When tetragonal Ge1 S4 Sc5 (No. 87) is calculated with PBEsol, the atomic volume is 17.7 Å3/atom.

We ran DD-r2SCANH on O-site F (next to 1 P) in tetragonal O8 P1 V1 Y2 (No. 119) (1-in-24 replacement) and found that its calculated E_gap (HOMO-LUMO) is 3.267 eV, its total spin moment m_s of the cell is 1 Bohr magnetons and its largest atomic spin magnetic moment is 0.793 Bohr magnetons.

We ran r2SCAN on a (11-20)-oriented trigonal F6 Li1 Rb1 Ru1 surface (No. 149) (10.6 Å thick film) and found that its ionization potential (IP) is 6.14 eV.

We ran r2SCAN on neutral antisite Al on the Y sublattice (13-fold site) in trigonal Al3 N2 Y9 (No. 164) (28 atoms/cell) and found that its largest atomic shift in the host crystal is 0.406 Å.

We ran PBEsol on a neutral F-site vacancy (site 5 of 6) in triclinic Ca1 F6 Hg1 Tl2 (No. 1) (30 atoms/cell) and found that its total spin moment m_s of the cell is 1 Bohr magnetons and its largest atomic spin magnetic moment is 0.236 Bohr magnetons.

We ran PBEsol on Be3ZnTeS3 (R3m) and found that its atomic volume is 17.3 Å3/atom.

We ran HSE06 on a neutral Nb vacancy in Sr3Nb2O7 (I4/mmm) (24-atom cell) and found that its density of states within about 0.4 eV of the Fermi energy is 0.276 states/eV per atom.

When a (10-10) thin film of Al6 La2 Pd1 (roughly 10 angstroms thick, using the ordered phase's crystallographic axes) is calculated with r2SCAN, the density of states within about 0.2 eV of the Fermi energy is 0.443 states/eV per atom.

We ran PBEsol on Si-site Sb (next to 5 Si, 4 V and 1 W) in tetragonal Mo1 Si8 V1 W2 (No. 123) (1-in-32 replacement) and found that its density of states within about 0.4 eV of the Fermi energy is 0.219 states/eV per atom.

We ran PET-OMAD-S (machine-learned potential) on C-site Ge (next to 6 Ti) in rhombohedral C2 Ta1 Ti3 (No. 166) (1-in-8 replacement) and found that its substitutional energy is 3.43 eV.

We ran TPSS on As2SeSBr2 (Pm) (remark: doubtful: it includes the strain energy of another functional's geometry) and found that its E_mix (ref. AsSBr and AsSeBr, both P21/m) is 2.389 meV per atom.

When S-site N (site 3 of 7) in a sheet of S7 Se3 W5 (1-in-14 replacement) is calculated with PBEsol (remark: doubtful), the WF is 5.16 eV.

We ran HISS on a neutral Y interstitial in tetragonal Cu2 Mg1 Y2 (No. 127) (30 atoms/cell) and found that its density of states within about 0.4 eV of the Fermi energy is 0.564 states/eV per atom.

We ran r2SCAN on monoclinic Al2S3 (aluminum sulfide) (No. 8) and found that its m_e* is 0.41 mₑ.

When TaNb2Ir (P42/mmc) is calculated with r2SCAN, the lattice parameter a is 5.130 Å and the unit-cell parameter c is 5.180 Å.

We ran SevenNet-0 (machine-learned potential) on tetragonal Co4 Cr1 (No. 87) and found that its lowest Γ-point phonon frequency excluding acoustic modes (imaginary reported as negative) is 123.6 cm^-1.